Simulation summary

Zn2AuGaTe4 (I-42m) | HSEsol | computed band gap: 1.28 eV
Pd2Hg2O7 (Fd-3m, No. 227) | r²SCAN | volume: 11.9 Å³/atom
Ni2Pt7 (P-31m) | r²SCAN | density: 18.79 g/cm³ | energy above competing phases: 1 meV/atom | cohesive energy: 5.55 eV/atom | states at Fermi level: 0.65 per eV per atom
Bi4NbTi5BaCsSb4 (Fmm2, No. 42) | r²SCAN+rVV10 | formation energy: -0.56 eV/atom
Pb12O17 (P2/m, No. 10) | r²SCAN | mean surface energy of the equilibrium shape: 0.33 J/m² | share of the equilibrium shape on its main form of face: 40 % | flatness of the equilibrium shape: 1.17 | elongation of the equilibrium shape: 2.37 | sphericity of the equilibrium shape: 0.77 | formation energy of a 5 nm particle: -1.063 eV per atom
V2O5 (P42/mbc, No. 135) | HSE06 | computed band gap: 2.70 eV [expt.: V2O5 (Pmmn): band gap = 2.23 eV]
cubic antiperovskite BiCa3N | HSE06 | computed least direct gap: 1.05 eV | computed band gap with spin-orbit coupling: 0.63 eV
MoB6O12 (R-3, No. 148) | HSE06 | computed least direct gap: 4.09 eV | computed band gap with spin-orbit coupling: 4.04 eV